DFT results

Crystal  Theory  Remark  Result
largely disordered PbW on amorphous HfO2 with 7 O/nm² between them  r²SCAN  a learned potential made the glass  Φm of the separated electrode 4.596 eV
crystalline TiYN₂ on top of a-HfO₂, with 7 O/nm² at the interface  r²SCAN  a learned potential made the glass  Φm of the separated electrode 3.610 eV
crystalline TiV on top of a-ZrO₂  r²SCAN  a learned potential made the glass  Φm of the separated electrode 4.103 eV; unrelaxed work of separation 4.641 J m-2
largely disordered CdCu on amorphous HfO2  r²SCAN  a learned potential made the glass  Φm of the separated electrode 4.083 eV; unrelaxed work of separation 0.796 J m-2
crystalline HfMoN₂ on top of a-Al₂O₃, with 4.5 O/nm² at the interface  r²SCAN  a learned potential made the glass  Φm of the separated electrode 5.663 eV
LaMg on top of a-ZrO₂  r²SCAN  a learned potential made the glass  Φm of the separated electrode 2.874 eV
Zr₃Co on top of a-ZrO₂  r²SCAN  a learned potential made the glass  Φm of the separated electrode 3.464 eV; unrelaxed work of separation 3.902 J m-2
largely disordered AlPt on top of a-Al₂O₃, with 4.5 O/nm² at the interface  r²SCAN  a learned potential made the glass  Φm of the separated electrode 5.010 eV
Hf₃Mo on top of a-ZrO₂  r²SCAN  a learned potential made the glass  Φm of the separated electrode 3.568 eV; unrelaxed work of separation 4.218 J m-2
Cd₃Ni on top of a-Al₂O₃  r²SCAN  a learned potential made the glass  Φm of the separated electrode 3.855 eV; unrelaxed work of separation 0.588 J m-2
crystalline CrRu on top of a-ZrO₂, with 4.5 O/nm² at the interface  r²SCAN  a learned potential made the glass  Φm of the separated electrode 5.337 eV; unrelaxed work of separation 2.491 J m-2
Pb on top of a-HfSiO₄  r²SCAN  a learned potential made the glass  Φm of the separated electrode 3.856 eV; unrelaxed work of separation 0.161 J m-2
largely disordered Al₃Cd on top of a-ZrO₂, with 4.5 O/nm² at the interface  r²SCAN  a learned potential made the glass  Φm of the separated electrode 4.515 eV
crystalline TaTi on top of a-Al₂O₃  r²SCAN  a learned potential made the glass  Φm of the separated electrode 4.364 eV; unrelaxed work of separation 4.236 J m-2
crystalline Nb₃HfC₄ on top of a-HfSiO₄, with 4.5 O/nm² at the interface  r²SCAN  a learned potential made the glass  Φm of the separated electrode 4.835 eV
FeRu on top of a-ZrO₂  r²SCAN  a learned potential made the glass  Φm of the separated electrode 4.536 eV; unrelaxed work of separation 2.243 J m-2
largely disordered Mg3W on amorphous Al2O3 with 2 O/nm² between them  r²SCAN  a learned potential made the glass  Φm of the separated electrode 3.595 eV; unrelaxed work of separation 2.783 J m-2
MoSr on amorphous Al2O3  r²SCAN  a learned potential made the glass  Φm of the separated electrode 2.543 eV; unrelaxed work of separation 2.089 J m-2
crystalline ScZrC₂ on top of a-HfO₂, with 7 O/nm² at the interface  r²SCAN  a learned potential made the glass  Φm of the separated electrode 5.434 eV
crystalline TaAlN2 on amorphous ZrO2 with 4.5 O/nm² between them  r²SCAN  a learned potential made the glass  Φm of the separated electrode 5.699 eV
crystalline MoW on amorphous HfO2 with 7 O/nm² between them  r²SCAN  a learned potential made the glass  Φm of the separated electrode 5.627 eV; unrelaxed work of separation 3.027 J m-2
GaY on top of a-HfO₂  r²SCAN  a learned potential made the glass  Φm of the separated electrode 2.921 eV; unrelaxed work of separation 3.147 J m-2
crystalline HfYC2 on amorphous ZrO2  r²SCAN  a learned potential made the glass  Φm of the separated electrode 4.210 eV; unrelaxed work of separation 4.421 J m-2
V₃Tl on top of a-ZrO₂  r²SCAN  a learned potential made the glass  Φm of the separated electrode 4.063 eV; unrelaxed work of separation 0.951 J m-2
OsPt on top of a-HfO₂  r²SCAN  a learned potential made the glass  Φm of the separated electrode 5.110 eV; unrelaxed work of separation 1.807 J m-2
SrTl on top of a-HfO₂  r²SCAN  a learned potential made the glass  Φm of the separated electrode 2.566 eV; unrelaxed work of separation 2.074 J m-2
IrTa on top of a-Al₂O₃  r²SCAN  a learned potential made the glass  Φm of the separated electrode 4.091 eV; unrelaxed work of separation 2.840 J m-2
largely disordered PdZr on amorphous Al2O3 with 4.5 O/nm² between them  r²SCAN  a learned potential made the glass  Φm of the separated electrode 4.134 eV
crystalline Ni3W on amorphous ZrO2 with 7 O/nm² between them  r²SCAN  a learned potential made the glass  Φm of the separated electrode 6.012 eV; unrelaxed work of separation 2.877 J m-2
Re₃Os on top of a-ZrO₂  r²SCAN  a learned potential made the glass  Φm of the separated electrode 4.694 eV; unrelaxed work of separation 2.661 J m-2
crystalline PtW on top of a-HfSiO₄, with 4.5 O/nm² at the interface  r²SCAN  a learned potential made the glass  Φm of the separated electrode 5.664 eV; unrelaxed work of separation 1.543 J m-2
crystalline Mo₃Zn on top of a-ZrO₂, with 4.5 O/nm² at the interface  r²SCAN  a learned potential made the glass  Φm of the separated electrode 5.381 eV; unrelaxed work of separation 2.918 J m-2